DFT results

Within DFT-r2SCAN, Al on Ga's site near the interface of Al2O3 on GaN(0001) (3.5 Å into the GaN from interface 1, the Ga face, (0001), of GaN against Al2O3, at a site bonded to 4 N) (remark: one site in one model; shallow levels aren't counted) is found to have a q (E_VBM ≤ E_F ≤ E_CBM, GaN) of 0.00 e.
Within TASK, O-vacancy defect near the interface between HfO2 and GaN(0001) (amorphous HfO2 on GaN(000-1) (N face), interface no. 2, 3.9 Å from the interface into the HfO2, site with 4 Hf nearest neighbours) (remark: one site in one model; shallow levels aren't counted; the defect moves or rebonds away from this site; a lower structure may be missing) is found to have a q (E_VBM ≤ E_F ≤ E_CBM, GaN) of 2 e.
Within DFT-HSE06, a •N≡Si2Ga dangling bond with an added F, near the interface of Si3N4 on polar-face GaN (Ga-face (0001) GaN/a-Si3N4 interface 1, 1.4 Å into the Si3N4) (remark: one site in one model; shallow levels aren't counted; a lower structure may be missing) is found to have a q (E_VBM ≤ E_F ≤ E_CBM, GaN) of 0.00 e.
H_i near the SiO2/GaN(1-100) interface (d = 1.9 Å from interface 2 into a-SiO2, bonding: 1 O (q = +1), 1 Si (q = -1)) was studied in DFT-r2SCAN (remark: one site in one model; shallow levels aren't counted), where its q (E_VBM ≤ E_F ≤ E_CBM, GaN) equals 1 e.